Simulation summary

Rb3CrCl6 (space group R-3c) / r2SCAN+U+rVV10 / m* of holes parallel to the (001) plane: 11 m0 / m*h,∥c: 8.9 m0
tetragonal ZnAg2SiSe4 (space group No. 82) / DFT (r2SCAN) / m* of holes parallel to the (001) plane: 1.0 m0 / m*h,∥c: 1.4 m0